Simulation summary

4H-carborundum (space group P63mc), boron interstitial, net spin 0 μB at charge +3 and 1 μB at charge +2, in a metastable form at charge +3; DFT (r2SCAN) (remark: such values missed their lab check); E(q = +3, Req of q = +2) − E(q = +3, Req of q = +3): 0.52 eV; Huang–Rhys factor on the q = +3 potential energy surface, starting from the q = +2 structure: 6.6; 1D effective phonon energy ħΩ, charge +3, +3/+2 CCD: 73 meV; E(q = +2, Req of q = +3) − E(q = +2, Req of q = +2): 0.48 eV; Huang–Rhys factor on the q = +2 potential energy surface, starting from the q = +3 structure: 6.2; 1D effective phonon energy ħΩ, charge +2, +3/+2 CCD: 71 meV
beta-trisilicon tetranitride, carbon interstitial, net spin 1 μB at charge -1 and 0 μB at charge -2, in a metastable form at charge -2; HISS (remark: such values missed their lab check); E(q = -1, Req of q = -2) − E(q = -1, Req of q = -1): 1.80 eV; E(q = -2, Req of q = -1) − E(q = -2, Req of q = -2): 1.11 eV
diamond cubic elemental silicon (space group Fd-3m), sulfur-chlorine pair (S_Si–Cl_i), net spin 0 μB at charge +1 and 1 μB at charge 0; hybrid DFT (HSE06) (remark: it has rearranged away from the named sites; from an extrapolated curve; such values missed their lab check); E(q = 0, Req of q = +1) − E(q = 0, Req of q = 0): 0.25 eV
α-quartz silicon(IV) oxide (space group P3221), lithium interstitial, net spin 1 μB at charge 0 and 0 μB at charge -1; DD-r2SCAN (remark: one charge is never the lowest (negative U); such values missed their lab check); E(q = 0, Req of q = -1) − E(q = 0, Req of q = 0): 2.31 eV; E(q = -1, Req of q = 0) − E(q = -1, Req of q = -1): 2.84 eV
periclase (magnesium monoxide), sulfur substituting for oxygen, net spin 1 μB at charge +1 and 0 μB at charge 0; DFT (r2SCAN) (remark: from an extrapolated curve; such values missed their lab check); E(q = +1, Req of q = 0) − E(q = +1, Req of q = +1): 0.66 eV; Huang–Rhys factor on the q = +1 potential energy surface, starting from the q = 0 structure: 9.8
monoclinic zirconium(IV) oxide, rhenium substituting for zirconium, net spin 3 μB at charge 0 and 2 μB at charge -1; hybrid DFT (HSE06) (remark: such values missed their lab check); E(q = 0, Req of q = -1) − E(q = 0, Req of q = 0): 0.81 eV; Huang–Rhys factor on the q = 0 potential energy surface, starting from the q = -1 structure: 14; 1D effective phonon energy ħΩ, charge 0, 0/-1 CCD: 52 meV; E(q = -1, Req of q = 0) − E(q = -1, Req of q = -1): 0.73 eV; Huang–Rhys factor on the q = -1 potential energy surface, starting from the q = 0 structure: 13; 1D effective phonon energy ħΩ, charge -1, 0/-1 CCD: 48 meV
monoclinic hafnium(IV) oxide, boron interstitial, net spin 1 μB at charge +2 and 0 μB at charge +1, in a metastable form at charge +1; DFT (r2SCAN) (remark: one charge is never the lowest (negative U); such values missed their lab check); E(q = +2, Req of q = +1) − E(q = +2, Req of q = +2): 1.47 eV; Huang–Rhys factor on the q = +2 potential energy surface, starting from the q = +1 structure: 42; 1D effective phonon energy ħΩ, charge +2, +2/+1 CCD: 31 meV; E(q = +1, Req of q = +2) − E(q = +1, Req of q = +1): 1.30 eV; Huang–Rhys factor on the q = +1 potential energy surface, starting from the q = +2 structure: 34; 1D effective phonon energy ħΩ, charge +1, +2/+1 CCD: 33 meV
alpha-gallium mononitride, tungsten interstitial, net spin 0 μB at charge +4 and 1 μB at charge +3, in a metastable form at charge +4; HISS (remark: such values missed their lab check); E(q = +4, Req of q = +3) − E(q = +4, Req of q = +4): 0.75 eV; Huang–Rhys factor on the q = +4 potential energy surface, starting from the q = +3 structure: 24; 1D effective phonon energy ħΩ, charge +4, +4/+3 CCD: 27 meV; E(q = +3, Req of q = +4) − E(q = +3, Req of q = +3): 0.72 eV; Huang–Rhys factor on the q = +3 potential energy surface, starting from the q = +4 structure: 24; 1D effective phonon energy ħΩ, charge +3, +4/+3 CCD: 26 meV
InGaZnO4 (space group P2/m), Al on Zn's site next to a vacancy of O, with its cations ordered, on the O site with 3 In + 1 Zn neighbours at a mean 2.12 Å, net spin 0 μB at charge +3 and 1 μB at charge +2; HISS (remark: one charge is never the lowest (negative U); the pair isn't bound at some charges; from an extrapolated curve; such values missed their lab check); E(q = +2, Req of q = +3) − E(q = +2, Req of q = +2): 0.89 eV; Huang–Rhys factor on the q = +2 potential energy surface, starting from the q = +3 structure: 32
diamond-cubic Ge (space group Fd-3m), Ti on Ge's site; DD-RSH-CAM (remark: an unsure finite-size correction; a charge may not be stable; unreliable, as a larger cell changes the relaxation energy greatly; this method missed its lab check on levels); Franck-Condon shift dFC for capture of a hole by a center of charge -1: 0.08 eV
monoclinic gallium sesquioxide, carbon interstitial, net spin 1 μB at charge +3 and 0 μB at charge +2, in a metastable form at charge +3; DD-r2SCAN (remark: one charge is never the lowest (negative U); such values missed their lab check); E(q = +3, Req of q = +2) − E(q = +3, Req of q = +3): 1.85 eV; E(q = +2, Req of q = +3) − E(q = +2, Req of q = +2): 2.56 eV
zinc-blende Si0.5Ge0.5, platinum substituting for silicon, an ordered alloy, net spin 1 μB at charge +1 and 2 μB at charge 0; DD-r2SCAN (remark: the same atoms are lower as another defect; the spin is unsure; such values missed their lab check); E(q = +1, Req of q = 0) − E(q = +1, Req of q = +1): 0.09 eV; Huang–Rhys factor on the q = +1 potential energy surface, starting from the q = 0 structure: 6.1; 1D effective phonon energy ħΩ, charge +1, +1/0 CCD: 14 meV; E(q = 0, Req of q = +1) − E(q = 0, Req of q = 0): 0.10 eV; Huang–Rhys factor on the q = 0 potential energy surface, starting from the q = +1 structure: 6.8; 1D effective phonon energy ħΩ, charge 0, +1/0 CCD: 15 meV